Simulation summary

zircon-type hafnium(IV) silicate, point defect Fe_Hf, charge 0, spin 3, about C1 symmetry, nucleus: Fe with 6 O at 1.99 to 2.14 Å, part of the defect and with the most spin; hybrid DFT (HSE06) (remark: transition-metal guests' couplings missed their lab check; the ground state is unsure; the orbital term is left out, and may be large); isotropic ⁵⁷Fe hyperfine coupling constant A_iso -18.6 MHz; ⁵⁷Fe dipolar hyperfine parameter A_dip (A∥ = A_iso + 2A_dip) 0.18 MHz
zinc-blende gallium monoarsenide (space group F-43m), point defect Fe_i, charge +1, spin 3/2, about C3v symmetry, nucleus: Fe with 4 Ga at 2.56 to 2.62 Å and 6 As at 2.78 to 2.89 Å, part of the defect and with the most spin; hybrid DFT (HSE06) (remark: transition-metal guests' couplings missed their lab check; the orbital term is left out, and may be large); isotropic ⁵⁷Fe hyperfine coupling constant A_iso -15.9 MHz; ⁵⁷Fe dipolar hyperfine parameter A_dip (A∥ = A_iso + 2A_dip) 2.48 MHz
wurtzite GaN (space group P63mc), Be on Ga's site next to Fe on Ga's site, charge 0, spin 3, about C1 symmetry, nucleus: Fe with 4 N at 1.96 to 1.98 Å, part of the defect and with the most spin; PBEsol on HSE06 geometries (remark: transition-metal guests' couplings missed their lab check; a state with opposed spins is lower; not HSE06's ground state; not a gapped ground state in this method; the orbital term is left out, and may be large); isotropic ⁵⁷Fe hyperfine coupling constant A_iso -9.36 MHz; ⁵⁷Fe dipolar hyperfine parameter A_dip (A∥ = A_iso + 2A_dip) -0.06 MHz
B1 magnesium monoxide, point defect Fe_Mg, charge 0, spin 2, about C2h symmetry, nucleus: Fe with 6 O at 2.12 to 2.15 Å, part of the defect and with the most spin; hybrid DFT (HSE06) (remark: transition-metal guests' couplings missed their lab check; the orbital term is left out, and may be large); isotropic ⁵⁷Fe hyperfine coupling constant A_iso -21.0 MHz; ⁵⁷Fe dipolar hyperfine parameter A_dip (A∥ = A_iso + 2A_dip) 5.78 MHz